Within DD-PBE0 on HSE06 geometries, Si-site Hg (HgSi) in 4H-silicon carbide (P6₃mc, hexagonal) (polytype: 4H, defect charge: +1, total spin: 3/2, Si site: hexagonal, approx. defect point group: C3v) is found to have a net spin on all the C atoms of 2.51 electrons, a net spin on all the Hg atoms of 0.30 electrons and a net spin on all the Si atoms of 0.19 electrons.
Within PBEsol on HSE06 geometries, S on C's site next to S on C's site in C (Fd-3m) (charge +1, spin 1/2, about C2h symmetry) is found to have a net spin on all the C atoms of 0.60 electrons and a net spin on all the S atoms of 0.40 electrons.
Within PBEsol on HSE06 geometries, the Ge–C complex (GeGa–CO) in β-gallium(III) oxide (0 charge state, total spin 1/2, 4-coordinate Ga site (average Ga–O distance 1.84 Å) and 3-coordinate O site (average O–Ga distance 1.87 Å), approximate point group C1) is found to have a net spin on all the C atoms of 0.76 electrons, a net spin on all the Ga atoms of 0.01 electrons, a net spin on all the Ge atoms of 0.02 electrons and a net spin on all the O atoms of 0.20 electrons.
Within PBEsol on HSE06 geometries, C on O's site next to interstitial Li in α-quartz SiO2 (P3221) (charge 0, spin 1/2, about C1 symmetry) is found to have a net spin on all the C atoms of 0.77 electrons, a net spin on all the Li atoms of 0.00 electrons, a net spin on all the O atoms of 0.17 electrons and a net spin on all the Si atoms of 0.05 electrons.